DFT results

crystal & symmetry & experiment & functional & remark & formation energy [eV/atom] \\
\hline
CaCdSn & P6$_3$mc, No. 186 & - & vdW-DF-cx & - & -0.6 \\
Nb$_2$AuC & R3m, No. 160 & - & r2SCAN+SOC & - & -0.5 \\
Ti3Al & P63/mmc & formation enthalpy -101.2 kJ/mol (from fcc Al and alpha-Ti) & SevenNet-l3i5 (machine-learned potential) & - & -0.3 \\
TiPd$_3$Si$_8$ & Pm-3m, No. 221 & - & SevenNet-0 (machine-learned potential) & - & -0.2 \\
GePb3C3Sn & Amm2 & - & PET-OMat-S (machine-learned potential) & - & 1.2 \\
TlMgBiBr$_6$ & P312, No. 149 & - & HSE06 & - & -1.2 \\
CaTiPt$_2$Sn & I-4m2, No. 119 & - & r²SCAN & - & -0.9 \\
VTeCl & C2/m & - & LDA & doubtful: it includes the strain energy of another functional's geometry & -0.8 \\
In7As2P5 & R3m & - & r2SCAN+D3(BJ)-ATM & - & -0.4 \\
MgGa2GeN4 & Pm & - & PBEsol & - & -0.6 \\
Ti$_2$ZrAl$_6$ & P6/mmm, No. 191 & - & PBEsol & - & -0.3 \\
Zr$_3$PdCu$_2$Al$_3$ & P-62m, No. 189 & - & MACE-MPA-0 (machine-learned potential) & - & -0.6 \\
InAl$_2$NP$_2$ & I-4m2, No. 119 & - & PBEsol & - & -0.5 \\
Mg$_5$ZnTe$_3$Se$_3$ & R3, No. 146 & - & LDA & - & -0.9 \\
AgPdSn & Amm2, No. 38 & - & HSE06 & doubtful: it includes the strain energy of another functional's geometry & -0.3 \\
PtZnAu$_2$ & I4/mmm, No. 139 & - & WC & doubtful: it includes the strain energy of another functional's geometry & -0.2 \\